Simulation summary

When the Mössbauer signal from 119Sn nuclei in YNi$_2$Sn (No. 51) is calculated with r2SCAN, the chemical isomer shift of tin relative to SnO$_2$ or CaSnO$_3$ is 1.79 mm/s, the Sn quadrupole splitting is -1.01 mm/s, the V$_{zz}$(Sn) is 11.1 ×10²¹ V/m² and the tin electric field gradient (EFG) asymmetry parameter is 0.78.

We ran r²SCAN+U+rVV10 on FeGaCl$_6$ (No. 8) and found that its iron 3d occupation number per atom is 5.8, its centroid of the occupied Fe 3d PDOS (E$_{VBM}$ = 0) is -5.26 eV, its gallium 4s occupation number per atom is 0.9, its centroid of the occupied Ga 4s PDOS (E$_{VBM}$ = 0) is -7.61 eV, its gallium 4p occupation number per atom is 1.5 and its chlorine 3p occupation number per atom is 5.4.